Computed values

Q: What does r2SCAN give for a Si dangling bond (backed by two O and one Si) with B in place of the Si near the interface of SiO2 on Si(110) (1.4 Å deep in a-SiO$_2$, measured from interface 1) (remark: one site in one model; shallow levels aren't counted)?
A: The charge state stable for all Fermi levels in the Si band gap is 0.00 e.